Computed values

| crystal | space group | system | functional | mean density of states in a window of roughly ±0.4 eV centred on EF [states/eV per atom] |
|---|---|---|---|---|
| MoW3Ta3 | Cm | rhenium substituting for tungsten (site 1 of 3), substitution level 1/12 | SG4 | 0.603 |